First-principles data

crystal & space group & theory & me* [m_e] \\
\hline
KLiPbCl6 & P312 & r2SCAN+rVV10 & 1.20 \\